Computed values

HSE06 ΔSCF on r²SCAN+rVV10 geometries predicts that a C atom (in a molecule with no bond to the surface; bonded to 3 H and C; C-C 1.51 Å; one of 3 alike) of intact adsorbed Hf(NEtMe)4 on α-cristobalite SiO2(101) with 4.9 single silanols per nm² (coverage 0.61 per nm²) (remark: not checked against measurements; at best metastable, as a reacted form is lower) has a C 1s binding energy shift relative to C bonded to 3 H and one C in gas-phase Hf(NEtMe)4 of -0.23 eV.